## amorphous GaZnO_x (Ga/Zn = 2/1), O atom (bonded to 2 Ga and 1 Zn at 1.83 to 1.91 Å), non-defective cell, melt-quench realization 8
r²SCAN with semicore states results
remark: such values missed their lab check; a learned potential made the glass
NQCC C_Q for ¹⁷O: 5.42 MHz

## non-crystalline In–Ga–Zn oxide with [In]:[Ga]:[Zn] = 2:3:1, O atom (bonded to 1 In, 2 Ga and 1 Zn; 2.75 Å from the defect) at an O vacancy with one H 2.9 Å away (charge -1; as H on metal; the missing O was bonded to 1 In and 2 Ga; the metals nearest to the vacant site are Ga at 1.4 Å, Ga at 1.6 Å, In at 2.2 Å, Ga at 2.8 Å and Ga at 3.5 Å)
LAK on r²SCAN geometries results
remark: such values missed their lab check; a learned potential made the glass; metals trap two of the electrons, and in HSE06 such forms are almost never as stable as charge +1
NQCC C_Q for ¹⁷O: -3.08 MHz